BaCuBiAs (100) surface (P4/nmm), 10.9 Å slab by PBEsol → average DOS within approximately ±0.2 eV of the Fermi level 0.720 states/eV per atom
Ir4Cu3Pd (C222) by HSE06 → polycrystalline longitudinal sound velocity 4.901 km/s, polycrystalline transverse sound velocity 2.477 km/s, Debye characteristic temperature from elastic data 348.7 K
Sr3ZnIn (001) surface (Cmcm), 8.5 Å slab by r2SCAN → mean nearest-neighbour distance 3.382 Å, slab thickness between the outermost nuclei 5.777 Å, minimum interatomic distance 3.251 Å
RbK2P (Fm-3m), (110) surface, 11.2 Å film by HSE06 → CBM depth below vacuum 1.84 eV
Ba4PI5 (C2/m) by PET-OMAD-S (machine-learned potential) → ΔHf -1.73 eV atom⁻¹
trigermanium tetranitride (Ge3N4) (I4_1/amd), Bi_{Ge} defect (4-fold site), site fraction 1/12 by PBEsol (remark: doubtful) → total magnetic moment per cell 0.206 Bohr magnetons, largest on-site spin moment 0.032 Bohr magnetons
UFe3B2 (P6/mmm), neutral U vacancy, 36-atom cell by PBEsol → electron spin polarization in an energy window around EF 16.95 %
MgMnBi2S4Br2 (110) surface (C2/m), 11.1 Å slab by PBEsol (remark: not the ground state) → calculated band gap Eg 0.58 eV